First-principles data

Crystal & Space group & Method & Remark & Alloy formation enthalpy from the Pnma parent compounds AuAl and PdAl [meV per atom] \\
\hline
Pd7AuAl8 & Cm & PET-OMat-S (machine-learned potential) & doubtful: the cell and its end members may not have kept one structure & -3.670 \\